Au2IrBa2 (Cmcm) / r²SCAN / mass per unit volume: 9.88 g/cm3 / energy relative to the most stable decomposition products: 228 meV/atom / cohesive energy of the solid: 4.05 eV per atom / DOS(E_F): 0.40 per eV per atom
Cd4Te3S (Pmm2) / r2SCANh / theoretical bandgap energy: 1.43 eV
Zn3Li6N4 (P-3m1) / HSE06 / theoretical bandgap energy: 1.54 eV
BeZnS2 (Pca2_1) / r²SCAN / net magnetic moment μ: 0.00 μ_B/atom
InLiSe2 (P-4m2) / r2SCAN+rVV10 / net magnetic moment μ: 0.00 μ_B/atom
CuScNb7TcO21 (P1) / HSE06 / theoretical min. direct gap: 2.15 eV
GaNaS2 (C2/c) / r2SCAN+rVV10 / formation energy from the elements: -1.13 eV per atom
In2TeS4 (I4/m), (100) surface / r2SCAN+rVV10 / ionization potential (IP): 6.32 eV
Cu2Co3Si (P2_1/m), (001) surface plane / r²SCAN / r2SCAN-calculated energy of nondissociative adsorption of H2O: -0.41 eV
In8Rh15La16C (Imm2) / r²SCAN / net magnetic moment μ: 0.00 μ_B/atom
SnOs4Ti2Ge (P4/mmm) / HSE06 / theoretical bandgap energy: 0.63 eV
Ir3Ni2Ge3 (Pbam) / GGA-PBEsol / modulus of elasticity in shear: 37 GPa / Young's modulus: 104 GPa
Ta4RuTe4 (Ibam) / r²SCAN / volume per atom: 28.7 Å^3/atom
Ca3InAs3 (Pnma), (010) surface / r²SCAN / r2SCAN-calculated energy of nondissociative adsorption of H2: -0.12 eV
Ga3Cu3Si5P8S4 (C2) / derived from a search for surface states (r2SCAN) / surface band gap as a percentage of the bulk gap at the semi-local level: 76 %
Co15Ge2Si3 (I4/mmm) / r²SCAN / net magnetic moment μ: 1.07 μ_B/atom